Computed values

| formula | space group | system | method | remark | vacuum work function [eV] |
|---|---|---|---|---|---|
| SnGeTe₃Se | - | isolated sheet | HSE | doubtful: this k-mesh is coarse for a metal | 5.2 |
| Rh₃W(0001) slab | P6₃/mmc | film 6.5 angstroms in thickness | BLYP | - | 4.9 |
| CrCl3 | - | Mg substituting for Cr in a sheet, 1 in 8 | GGA-PBE | - | 6.8 |
| Zr2Sn2S4TeSe3 | - | sheet | revPBE | doubtful | 5.6 |